{"compound": "AsIrSe", "space_group": "P2_13, No. 198", "method": "PBE", "V/N [A^3/atom]": 18.1}
{"compound": "Cd3CuRbS4", "space_group": "R3m, No. 160", "method": "r2SCAN", "theoretical density [g/cm^3]": 4.65, "energy above the convex hull of competing phases [meV per atom]": 34, "cohesive energy E_c [eV per atom]": 2.99}
{"compound": "Ge2HoNb2Ru4", "space_group": "P4/mmm, No. 123", "method": "PBE", "bulk modulus [GPa]": 158}
{"compound": "BLiSi2", "space_group": "P4_2/mnm, No. 136", "method": "r2SCAN", "V/N [A^3/atom]": 13.3}
{"compound": "Rb2O2", "space_group": "Immm", "system": "gap: G0W0, wavelength: 589, thickness: 500", "method": "r2SCAN+rVV10 with independent particles and G0W0's gap", "electronic contribution to the relative permittivity at the independent-particle level": 2.49}
{"compound": "C2FeKO6", "space_group": "Pa-3, No. 205", "method": "r2SCAN", "net magnetization [Bohr magnetons per atom]": 0.00}
{"compound": "IrScSn", "space_group": "P-62m, No. 189", "method": "r2SCAN", "theoretical density [g/cm^3]": 10.45, "cohesive energy E_c [eV per atom]": 5.66, "N(E_F) [per eV per atom]": 0.47}
{"compound": "BCsH4S4", "space_group": "P4/n, No. 85", "method": "r2SCAN", "formation energy per atom [eV per atom]": -0.54}
{"compound": "AlCs2H6Tl", "space_group": "Fm-3m, No. 225", "method": "HSE06", "computed bandgap [eV]": 1.75}
{"compound": "K2NiO2", "space_group": "Cmmm", "system": "no spin", "method": "r2SCAN+rVV10", "modulus of elasticity in shear [GPa]": 29, "Young's modulus E [GPa]": 76.8}
{"compound": "CaPSi", "space_group": "Cmcm, No. 63", "method": "r2SCAN", "computed bandgap [eV]": 0.00}
{"compound": "Br6CsNiW", "space_group": "F-43m, No. 216", "method": "r2SCAN+rVV10", "theoretical density [g/cm^3]": 5.14, "energy above the convex hull of competing phases [meV per atom]": 292, "cohesive energy E_c [eV per atom]": 3.24}